DFT results

With DFT (PBEsol), we obtain for Sn₂Ge₂SeSTe₂ in Pm, #6 (1/1 SL) (remark: doubtful) a hole eff. mass (directional harmonic avg.) of 0.127 m₀.
With MVS, we obtain for In2NbVO8 in C2/m (2 + 2 superlattice) a hole eff. mass (directional harmonic avg.) of 1.776 m₀.
With AM05, we obtain for PbMgSeTe in P6₃mc, #186 a hole eff. mass (directional harmonic avg.) of 0.534 m₀.
Calculations on MgZnS₂ in P3m1, #156 (3/3 SL) with HSE06 hybrid DFT yield a hole eff. mass (directional harmonic avg.) of 0.633 m₀, a VRH shear modulus G of 25.83 GPa, an isotropic Young's modulus in the Voigt–Reuss–Hill (VRH) scheme of 68.58 GPa, a Voigt-Reuss-Hill Poisson ratio ν_VRH of 0.327, a polycrystalline longitudinal sound velocity of 5.797 km s⁻¹ and a transverse acoustic velocity vT in polycrystalline form of 2.937 km s⁻¹.